First-principles data

## amorphous SiO₂ surface with an OH density of 4.1 nm⁻², reaction [C4H7O2]* + MoCl5 → Cl* + [C4H7O2]MoCl4 at a full inhibitor layer of butanoic acid (bound by nPrCOOH + OH* → C4H7O2* + H2O; 3.4 per nm²), less one molecule per cell,, in-plane cell area 1.45 nm²
optB88-vdW//r2SCAN+rVV10 results
remark: not checked against measurements; one patch of a glass that a learned potential made; the slab has a lower form
transition-state energy (relative to the separated reactants): 0.47 eV
activation barrier (from the adsorbed state): 1.80 eV
reaction energy (from the separated reactants to the adsorbed products): -1.00 eV
reaction energy (from the separated reactants to the separated products): 0.32 eV

## a-Si₃N₄ surface bearing 4.3 NH₂ groups and 4.3 NH groups per nm², reaction [C2H3O2]* + Ti(NMe2)4 → NMe2* + [C2H3O2]Ti(NMe2)3 (Ti(NMe2)4 = tetrakis(dimethylamido)titanium) at a full inhibitor layer of acetic acid (bound by AcOH + NH2* → C2H3O2* + NH3; 4.3 per nm²), in-plane cell area 1.16 nm²
optB88-vdW//r2SCAN+rVV10 results
remark: not checked against measurements; its edge-sharing tetrahedra may be unusually reactive; one patch of a glass that a learned potential made; the slab has a lower form
transition-state energy (relative to the separated reactants): 1.91 eV
activation barrier (from the adsorbed state): 3.03 eV
reaction energy (from the separated reactants to the adsorbed products): 0.38 eV
reaction energy (from the separated reactants to the separated products): -0.39 eV

## bare (0001) face of ruthenium, reaction [CH3S]* + Ru(tmm)(CO)3 → [CH3S]Ru(tmm)(CO)2* + CO (Ru(tmm)(CO)3 = tricarbonyl(trimethylenemethane)ruthenium) at a full inhibitor layer of methanethiol (bound by MeSH → CH3S* + ½ H2; 6.3 per nm²), less one molecule per cell,, in-plane cell area 1.57 nm²
r2SCAN+rVV10 results
remark: not checked against measurements; a spectator ligand has slipped on or left its metal; from a constrained structure, not a true saddle
transition-state energy (relative to the separated reactants): -0.33 eV
activation barrier (from the adsorbed state): 0.29 eV

## amorphous Al₂O₃ surface with an OH density of 7.2 nm⁻², reaction O-H* + WF6 → O-WF5* + HF at a full inhibitor layer of aniline (bound by aniline + OH* → C6H6N* + H2O; 4.5 per nm²), in-plane cell area 1.11 nm²
r2SCAN+rVV10 results
remark: not checked against measurements; a higher saddle may lie on the way; an unconfirmed saddle; one patch of a glass that a learned potential made; the slab has a lower form
transition-state energy (relative to the separated reactants): 2.01 eV
activation barrier (from the adsorbed state): 2.32 eV
shift of the transition-state energy by the inhibitor (inhibited less uninhibited surface, each at its best site): 2.73 eV

## bare (110) face of tungsten, reaction [C2H5O]* + HfCp(NMe2)3 → NMe2* + [C2H5O]Hf(C5H5)(NMe2)2 (HfCp(NMe2)3 = (cyclopentadienyl)tris(dimethylamido)hafnium) at a full inhibitor layer of ethanol (bound by EtOH → C2H5O* + ½ H2; 6.7 per nm²), less one molecule per cell,, in-plane cell area 1.48 nm²
optB88-vdW//r2SCAN+rVV10 results
remark: not checked against measurements; a structure isn't fully relaxed; from a constrained structure, not a true saddle; the reference layer relaxed to a lower form
transition-state energy (relative to the separated reactants): 3.39 eV

## amorphous HfO₂ surface with an OH density of 6.7 nm⁻², reaction O-H* + Hf(OtBu)4 → O-Hf(OtBu)3* + tBuOH (Hf(OtBu)4 = tetrakis(tert-butoxo)hafnium) at a full inhibitor layer of ethanol (bound by EtOH + OH* → C2H5O* + H2O; 5.9 per nm²), in-plane cell area 1.19 nm²
r2SCAN+rVV10 results
remark: not checked against measurements; a lower path may exist; from a constrained structure, not a true saddle; one patch of a glass that a learned potential made
transition-state energy (relative to the separated reactants): 4.45 eV
shift of the transition-state energy by the inhibitor (inhibited less uninhibited surface, each at its best site): 6.52 eV